Calculations on a slab cut parallel to the (100) plane of HfZn4Zr (about 8 Å thick ({11-20} on the underlying hexagonal axes)) with PBEsol yield an average DOS within approximately ±0.2 eV of the Fermi level of 1.056 states/eV per atom. Calculations on a (11-20)-oriented Ba2GeNi surface in R3m (6.4 Å film) with PBEsol yield an average DOS within approximately ±0.2 eV of the Fermi level of 1.228 states/eV per atom. With HSE06, we obtain for a (0001)-oriented Nb4W3 surface in R-3m (19.4 Å film) (remark: doubtful) an average DOS within approximately ±0.2 eV of the Fermi level of 0.573 states/eV per atom. With HSE06, we obtain for the (100) surface of Co3NiSiGe in Pmn21 (3.7 Å film) an average DOS within approximately ±0.2 eV of the Fermi level of 0.197 states/eV per atom, a spin polarisation near the Fermi level of 25.15 % and a max. atomic spin moment ms of 1.816 μB. With HSE12s+SOC, we obtain for a (100)-oriented O4TaW surface in Pmn21 (8.3 Å film) an average DOS within approximately ±0.2 eV of the Fermi level of 0.197 states/eV per atom. With HSE06, we obtain for a (001)-oriented AuNiSn4 surface in P21/c (9.9 Å film) an average DOS within approximately ±0.2 eV of the Fermi level of 0.412 states/eV per atom. With r2SCAN, we obtain for the (010) surface of V5Ru6Si in Cmmm (12.7 Å film) an average DOS within approximately ±0.2 eV of the Fermi level of 0.940 states/eV per atom. With PBEsol, we obtain for a (100)-oriented InLaO surface in P4/nmm (6.1 Å film) (remark: doubtful) an average DOS within approximately ±0.2 eV of the Fermi level of 0.608 states/eV per atom. With r2SCAN, we obtain for a (311)-oriented L12 MnNi3 surface in Pm-3m (4.2 Å film) an average DOS within approximately ±0.2 eV of the Fermi level of 0.780 states/eV per atom, a spin polarisation near the Fermi level of -60.28 % and a max. atomic spin moment ms of 4.055 μB. With HISS, we obtain for Au2Co3Ta2 in R-3m (remark: doubtful: a missing or small moment may come from starting with too little spin, or none) an average DOS within approximately ±0.2 eV of the Fermi level of 0.371 states/eV per atom. With r2SCAN, we obtain for a (001)-oriented CuGaMg4 surface in C2/c (7.2 Å film) an average DOS within approximately ±0.2 eV of the Fermi level of 0.395 states/eV per atom. Calculations on Cu2GdIn in Fm-3m with PBEsol+SOC yield an average DOS within approximately ±0.2 eV of the Fermi level of 0.374 states/eV per atom, a max. atomic spin moment ms of 6.771 μB and a max. abs. orbital moment on a single atom of 0.033 μB. With BLYP, we obtain for a (110)-oriented CrN5Ti2Zr2 surface in I4/mmm (8.7 Å film) an average DOS within approximately ±0.2 eV of the Fermi level of 0.386 states/eV per atom, a spin polarisation near the Fermi level of -7.53 % and a max. atomic spin moment ms of 3.442 μB. With r2SCAN+rVV10, we obtain for the (110) surface of Ti2V2Mn in I4/mmm (6.4 Å film) (remark: doubtful) an average DOS within approximately ±0.2 eV of the Fermi level of 1.075 states/eV per atom, a spin polarisation near the Fermi level of -25.09 % and a max. atomic spin moment ms of 3.289 μB. With optB88-vdW, we obtain for a (11-20)-oriented CoNiPtSi3 surface in R3m (5.6 Å film) (remark: doubtful: the cells may differ in a second way, such as a distortion that only some of them made, so their differences needn't come from the stated change) an average DOS within approximately ±0.2 eV of the Fermi level of 0.634 states/eV per atom. Calculations on a 2D slab of MoTe6V2 in C2/m (1 layer) with TASK yield an average DOS within approximately ±0.2 eV of the Fermi level of 0.285 states/eV per atom. Calculations on the (110) surface of MgRhCuSn in F-43m (8.9 Å film) with HSE06 yield an average DOS within approximately ±0.2 eV of the Fermi level of 0.319 states/eV per atom. Calculations on a (100)-oriented Cu2Ga7Sr3 surface in C2/m (13.7 Å film) with optB88-vdW (remark: doubtful) yield an average DOS within approximately ±0.2 eV of the Fermi level of 0.386 states/eV per atom. With OFR2, we obtain for a (100)-oriented MoN2Ti3 surface in C2/m (8.5 Å film) an average DOS within approximately ±0.2 eV of the Fermi level of 0.647 states/eV per atom. Calculations on In2SbTe in P4/mmm with HSE06 yield an average DOS within approximately ±0.2 eV of the Fermi level of 0.273 states/eV per atom and a mean carrier speed at the Fermi energy of 11.52 10⁵ m/s. Calculations on a (110)-oriented Cu2Nb surface in I4/mmm (9.6 Å film) with HSE06 yield an average DOS within approximately ±0.2 eV of the Fermi level of 0.567 states/eV per atom. With r2SCAN, we obtain for a (001)-oriented Hf4NO surface in P21/c (14.0 Å film) an average DOS within approximately ±0.2 eV of the Fermi level of 0.708 states/eV per atom. Calculations on a (311)-oriented L12 AgPt3 surface in Pm-3m (7.1 Å film) with LDA (remark: doubtful) yield an average DOS within approximately ±0.2 eV of the Fermi level of 1.231 states/eV per atom. With vdW-DF-cx, we obtain for BiLaY in I4/mmm an average DOS within approximately ±0.2 eV of the Fermi level of 1.058 states/eV per atom. Calculations on Ta2MoPd in P4/mmm with HSE06 yield an average DOS within approximately ±0.2 eV of the Fermi level of 0.685 states/eV per atom and a mean carrier speed at the Fermi energy of 4.880 10⁵ m/s. With r2SCAN, we obtain for Mg5NiZn4 in P4/mmm an average DOS within approximately ±0.2 eV of the Fermi level of 0.316 states/eV per atom. With PBEsol, we obtain for a (010)-oriented Ag5Al surface in Cmmm (18.1 Å film) (remark: doubtful) an average DOS within approximately ±0.2 eV of the Fermi level of 0.312 states/eV per atom. Calculations on Sc3Pd2Al3Si in P-62m with WC yield an average DOS within approximately ±0.2 eV of the Fermi level of 0.438 states/eV per atom. Calculations on a (11-20) film of La2PdCuO6 (about 8 Å thick, with S for the outermost O) with PBEsol yield an average DOS within approximately ±0.2 eV of the Fermi level of 0.315 states/eV per atom. With r2SCAN, we obtain for a (110)-oriented NbW3 surface in Fm-3m (9.0 Å film) an average DOS within approximately ±0.2 eV of the Fermi level of 0.656 states/eV per atom. With HSE06, we obtain for a (110)-oriented C4NbTa2Ti surface in P4mm (6.6 Å film) (remark: doubtful) an average DOS within approximately ±0.2 eV of the Fermi level of 0.164 states/eV per atom. With r2SCAN+SOC, we obtain for a (100)-oriented Cu2La3Zn7 surface in C2/m (8.8 Å film) an average DOS within approximately ±0.2 eV of the Fermi level of 0.688 states/eV per atom.